| crystal | symmetry | method | remark | ΔEf [eV/atom] |
|---|---|---|---|---|
| In3Sn2 | P-3m1 | LDA | - | 0.0 |
| Mg2NiCu | Fm-3m | PBEsol | - | -0.1 |
| LaYCu2Ge2 | P-3m1 | vdW-DF2 | - | -0.6 |
| MgCu2Sn | Fm-3m | r2SCAN | - | 0.0 |
| ordered Mg0.75Zn0.25O | P-43m | WC | - | -2.4 |
| VRuRhZn | F-43m | PBEsol | - | -0.4 |
| PrAuPb | P63mc | PBEsol | - | -0.6 |
| La2PtNiB2N2 | P-4m2 | SevenNet-0 (machine-learned potential) | - | -1.1 |
| K2RbIrH6 | Fm-3m | LDA | - | -0.5 |
| In3P2As | P3m1 | LDA | doubtful: it includes the strain energy of another functional's geometry | -0.2 |
| BaLaIr2Ge6 | Amm2 | MACE-MPA-0 (machine-learned potential) | - | -0.6 |
| Pt3S2Se4 | P3m1 | optB88-vdW | - | -0.4 |
| BaMgSe2 | Cmcm | PBEsol | - | -1.6 |
| SnAs | C2/m | rVV10 | - | -0.1 |
| PtCu | Pm-3m | PET-OMat-S (machine-learned potential) | - | -0.1 |
| Ca3AuAl3Ge2 | P-62m | SOGGA | - | -0.6 |